Simulation summary

DFT-PBEsol run on 2H-aluminum phosphide, -2% axial strain in the [1-100] direction finished: mean ε_trans = 0.534 %
DFT-PBEsol run on Ba8As4OH2 (I4/mmm), +0.5% axial strain in the [001] direction finished: mean ε_trans = -0.097 %